When Ti4Fe3Cu (P4/mmm) is calculated with r2SCAN, the average QTAIM charge of Ti is 1.24 e, the average QTAIM charge of Fe is -1.28 e and the average QTAIM charge of Cu is -1.12 e.

We ran r2SCAN on LiFeAs (P4/nmm) and found that its average QTAIM charge of Li is 0.88 e, its average QTAIM charge of Fe is 0.40 e and its average QTAIM charge of As is -1.28 e.

We ran r2SCAN on Zr4In3Al (P4/mmm) and found that its average QTAIM charge of Zr is 0.84 e, its average QTAIM charge of In is -0.85 e and its average QTAIM charge of Al is -0.83 e.

We ran r2SCAN on Ca2LaAg2Sn2 (R-3m) and found that its average QTAIM charge of Ca is 1.29 e, its average QTAIM charge of La is 1.52 e, its average QTAIM charge of Ag is -0.80 e and its average QTAIM charge of Sn is -1.25 e.